Simulation summary

orthorhombic Ta$_{4}$CuNi$_{2}$ in #65 by HSE => theoretical band-gap energy 0.00 eV
monoclinic ZrTiSn$_{2}$S$_{2}$Se$_{6}$ in #8 by HSE06+D3(BJ) => theoretical band-gap energy 0.93 eV
Pb3CdSn2Te6 in Amm2 by WC => theoretical band-gap energy 0.00 eV
cubic Al$_{3}$BN$_{4}$ in #215, at 1.5 gigapascals by r²SCAN => theoretical band-gap energy 3.98 eV
tetragonal Au$_{3}$InSb$_{2}$ in #139 by HSE => theoretical band-gap energy 0.00 eV
beta-Si3N4 in P63/m by HSE => theoretical band-gap energy 5.81 eV [experimental value: Si3N4 (amorphous): band gap 5.0 eV (approximate value)]
tetragonal ZrTiPt$_{2}$Si$_{2}$ in #115 by GGA-PBEsol => theoretical band-gap energy 1.00 eV
Cd4TeSe3 in P-43m by DFT-LDA => theoretical band-gap energy 0.46 eV